First-principles data

formula; symmetry; case; method; result
FeOCl-type HfNCl; -; freestanding sheet, 1-layer; optB88-vdW; formation energy per atom -2.1 eV/atom
wurtzite MgSe; P63mc; -; PET-OMat-S+D3(BJ) (machine-learned potential); volume 26 A^3/atom